Computed values

Crystal; Space group; Case; Theory; Remark; Formation energy [eV]
tetragonal Al4PdIr3La2; P-4m2; Al_Pd[0], 40-atom cell, from the pure elements; HSE06; doubtful: it includes the strain energy of another functional's geometry; 1.55
orthorhombic Sn2MnSbO8; Cmmm; Sb_Sn[0], 24-atom cell, from the pure elements; SCAN; doubtful: it includes the strain energy of another functional's geometry; 1.32
trigonal Hf6Si2P; P31m; Vac_Si[0], 54-atom cell, from the pure elements; HSE06; doubtful: it includes the strain energy of another functional's geometry; 4.16
triclinic RhAsP; P1; Vac_P[0] (site 2 of 2), 36-atom cell, from the pure elements; PET-MAD-S 1.6 (machine-learned potential); -; 2.79
tetragonal Al6CoRh3Ru2; I4/mmm; Co_Rh[0] (site 1 of 2), 24-atom cell, from the pure elements; PBEsol; -; 1.10
CdZn7SeTe7; P1; neutral Zn vacancy (site 1 of 7), 32-atom cell, from the pure elements; PET-OMat-S (machine-learned potential); -; 2.08
monoclinic Ga2Se2Te; Cc; Vac_Te[0], 40-atom cell, from the pure elements; LDA; doubtful: it includes the strain energy of another functional's geometry; 2.34
hexagonal Ga2CuMg6; P-62m; Ga_Mg[0] (12-fold site), 27-atom cell, from the pure elements; mBEEF; doubtful: it includes the strain energy of another functional's geometry; -0.16